First-principles data

Within DFT-r2SCAN, Nb2Al in I4/mmm (on the lattice of Nb2In) is found to have an average nearest-neighbor distance of 2.896 Å and a mean Al-site bond distance (CN = 10) of 3.000 Å.
K₃MgZn₂P₃O₁₂ in C2 (in the unit cell of K₃MgZn₂As₃O₁₂) was studied in DFT-PBEsol, where its average nearest-neighbor distance equals 1.791 Å and its mean P-site bond distance (CN = 4) equals 1.553 Å.
Nb5B6 in Cmmm (+1% biaxial strain in the (001) plane, other dimensions held) was studied in DFT-r2SCAN, where its average nearest-neighbor distance equals 2.113 Å, its shortest Nb–neighbor distance in the first coordination shell equals 2.382 Å and its maximum first-shell bond length around niobium equals 2.609 Å.
NbTa₄Mo in C2/m (in the unit cell of NbW₄Mo) was studied in DFT-r2SCAN, where its average nearest-neighbor distance equals 2.716 Å and its mean Ta-site bond distance (CN = 8) equals 2.768 Å.
Within DFT-r2SCAN, BeZnPb₂As₄ in I4̄2m (in the unit cell of BeZnSn₂As₄) is found to have an average nearest-neighbor distance of 2.371 Å and a mean Pb-site bond distance (CN = 4) of 2.663 Å.
Within rVV10, CBr₂OS in P2₁/c (in the unit cell of CCl₂OS) is found to have an average nearest-neighbor distance of 1.674 Å and a mean first-shell distance at the Br site of 2.128 Å.
Ti5Mo3C2N2 in C2 (+2.25% shear strain between [100] and [010]) was studied in DFT-r2SCAN, where its average nearest-neighbor distance equals 2.060 Å, its shortest N–neighbor distance in the first coordination shell equals 2.031 Å and its maximum first-shell bond length around nitrogen equals 2.169 Å.
Within DFT-HSE06, RbCrVCl₆ in P3̄1c ((0001) biaxial strain, ε_∥ = +1.5%, ε_⊥ = 0) is found to have an average nearest-neighbor distance of 2.495 Å, a shortest Cl–neighbor distance in the first coordination shell of 2.370 Å and a maximum first-shell bond length around chlorine of 2.508 Å.